Formula	Case	Functional	Remark	Result
α-quartz SiO2(0001) with 9.7 geminal silanols per nm²	etch step (*O)2Si(OH)2 + HF(g) + MeOH(g) → (*O)2SiF(OH) + CH3OH(g) + H2O(g) (HF replacing OH, with MeOH as the proton's relay), 1.44 nm² cell	transition-state theory on ωB97M-V//r²SCAN+rVV10 with a CCSD(T) cluster correction	r2SCAN+rVV10 missed its lab check on barriers; the products lie above the transition state	log10 k (k in s⁻¹) at 25 °C, starting from the adsorbed state 0.4; log10 k (k in s⁻¹) at 250 °C, starting from the adsorbed state 5.5; log10 k (k in s⁻¹) at 600 °C, starting from the adsorbed state 8.3
otherwise H-covered Si(001)-2×1 with rebonded SB steps	reaction GeCl4(g) → GeCl3* + Cl* (dissociative adsorption) at the two atoms of the upper terrace's last dimer (bare Si and bare Si), 4.73 nm² cell	transition-state theory on rev-vdW-DF2//r²SCAN+rVV10	r2SCAN+rVV10 missed its lab check on barriers	log10 k (s⁻¹) for barrier crossing from the adsorbed state, 800 °C 11.6; log10 k (s⁻¹) for barrier crossing from the adsorbed state, 1000 °C 11.7